Calculations on the reaction [C4H11N]* + MoO2Cl2 → [C4H11N]·MoO2Cl2 at a full inhibitor layer of butylamine (bound by BuNH2 → C4H11N*; 1.7 per nm²) on amorphous Si3N4 with 4.3 NH2 and 4.3 NH per nm² (1.16 nm² cell, gas at 10 Pa) with transition-state theory on HSE06-D3(BJ)//r2SCAN+rVV10 (remark: not checked against measurements; its edge-sharing tetrahedra may be unusually reactive; one patch of a glass that a learned potential made; the slab has a lower form; with estimated vibrations) yield an Ea for desorption of the gaseous product (Arrhenius, 400 °C) of 1.28 eV and a common logarithm of k_des in s⁻¹ for the volatile product at 400 °C of 9.0.
With transition-state theory on HSE06-D3(BJ)//r2SCAN+rVV10, we obtain for the reaction [C4H9O3P]H* + Hf(NMe2)4 → [C4H9O3P]Hf(NMe2)3* + HNMe2 (Hf(NMe2)4 = tetrakis(dimethylamido)hafnium) at a full inhibitor layer of butylphosphonic acid (bound by BuPO3H2 + OH* → PC4H10O3* + H2O; 3.4 per nm²), less one molecule per cell, on amorphous SiO2 with 4.1 OH per 100 Å² of surface (supercell area 1.45 nm², p_gas = 10 Pa) (remark: not checked against measurements; a chelated product may be lower; an upper limit; one patch of a glass that a learned potential made; the slab has a lower form; with estimated vibrations) an Ea for desorption of the gaseous product (Arrhenius, 250 °C) of 0.72 eV and a common logarithm of k_des in s⁻¹ for the volatile product at 250 °C of 9.9.
With transition-state theory on r2SCAN+rVV10, we obtain for the reaction [C6H13S]* + HfCl4 → Cl* + [C6H13S]HfCl3 at a full inhibitor layer of hexanethiol (bound by HexSH + OH* → C6H13S* + H2O; 4.2 per nm²) on amorphous HfO2 with 6.7 OH per nm² (1.19 nm² cell, gas at 10 Pa) (remark: not checked against measurements; in the adsorbed product the ligand only bridges to the surface; one patch of a glass that a learned potential made; other bonds change too; the separated products may be too high; with estimated vibrations) an Ea for desorption of the gaseous product (Arrhenius, 250 °C) of 0.93 eV, a log10 A (s⁻¹) for desorption of the gaseous product at 250 °C of 20.5 and a common logarithm of k_des in s⁻¹ for the volatile product at 250 °C of 11.6.
Calculations on the reaction C5H9O2* + H2 → tBuCOOH + H* at a full inhibitor layer of pivalic acid (bound by tBuCOOH + OH* → C5H9O2* + H2O; 3.6 per nm²) on amorphous Al2O3 with 7.2 OH per 100 Å² of surface (supercell area 1.11 nm², p_gas = 10 Pa) with transition-state theory on optB88-vdW//r2SCAN+rVV10 (remark: r2SCAN+rVV10 missed its lab check on layers' densities and losses; one patch of a glass that a learned potential made; the slab has a lower form) yield an Ea for desorption of the gaseous product (Arrhenius, 250 °C) of 1.30 eV and a common logarithm of k_des in s⁻¹ for the volatile product at 250 °C of 6.7.